| Crystal | Case | Method | Remark | C_Q (e²qQ/h) of ¹⁷O [MHz] |
|---|---|---|---|---|
| amorphous InGaZnO₄ | O atom (bonded to 1 In, 1 Ga and 2 Zn; to 1 In, 1 Ga and 1 Zn without the defect; 2.51 Å from the defect) at an O vacancy holding one H (charge -1; as H on metal; the missing O was bonded to 3 In and 1 Zn; nearest metals In at 2.1 Å, Zn at 2.3 Å, In at 2.5 Å, In at 2.8 Å and Ga at 3.0 Å) | LAK on r2SCAN geometries | such values missed their lab check; a learned potential made the glass; it may ionize in a larger cell; metals trap two of the electrons, and in HSE06 such forms are almost never as stable as charge +1; includes a lasting rearrangement of the glass | 2.90 |